LiIr3 in Imm2 by HSE06 (remark: not checked against measurements) => Fermi surface area summed over both spins 38.6 Å⁻², mean Fermi velocity 7.62 ×10⁵ m/s, density of states at the Fermi level 0.481 states/(eV atom)
non-crystalline In–Ga–Zn oxide with [In]:[Ga]:[Zn] = 1:1:2, In atom (bonded to 4 O; to 5 O without the defect; 2.14 Å from the defect) at an O vacancy holding one H (charge -1; as H on metal; the missing O was bonded to 2 In and 2 Zn; nearest metals Zn at 1.7 Å, Zn at 2.0 Å, In at 2.1 Å, In at 2.1 Å and In at 3.1 Å) by HSE06 on r2SCAN geometries (remark: such values missed their lab check, which had only other elements; a learned potential made the glass; it may ionize in a larger cell; metals trap two of the electrons, and in HSE06 such forms are almost never as stable as charge +1) => quadrupole coupling C_Q of ¹¹⁵In -190 MHz
bixbyite In2O3, substitutional Mg on the In site complexed with substitutional Ge on the In site, charge 0, on the In site with 6 O at 2.18 Å and the In site with 6 O at 2.13 to 2.23 Å, atom: Mg with 6 O at 2.06 to 2.38 Å, part of the defect by HSE06 ΔSCF on r2SCAN geometries (remark: such values missed their lab check, which had only other elements; the frozen core may make Mg's shifts 10 to 20% too large) => core-level Mg 2p binding-energy shift (relative to Mg on In's site at charge -1) 0.56 eV
clean InP(110), surface P atom (bonded to 3 In, and to In of the adsorbate; 0.1 Å below the adsorbate-free surface's top heavy atom; one of 2 alike) beside the adsorbed product of the step InMe3 → InMe2* + Me*, surface coverage 0.68 nm⁻² by PBEsol ΔSCF on r2SCAN+rVV10 geometries (remark: its lab check passed, but had no case like this; the product may have lower forms) => core-level P 2p3/2 binding energy (from the vacuum level of the adsorbate-free surface, calibrated to one measured line) 133.47 eV, core-level P 2p3/2 binding-energy shift (relative to the substrate's own line) -0.04 eV